Compound  Space group  Method  Reflectivity at 450 nm [%]  Reflectivity at 550 nm [%]  Reflectivity at 633 nm [%]  Reflectivity at 650 nm [%]
La<sub>8</sub>In<sub>2</sub>Bi  C2/m, monoclinic  DFT (r2SCAN)  55  63  65  65
Zr<sub>3</sub>Ir<sub>2</sub>CuZnAl<sub>2</sub>  Amm2, orthorhombic  DFT (r2SCAN)  54  56  58  58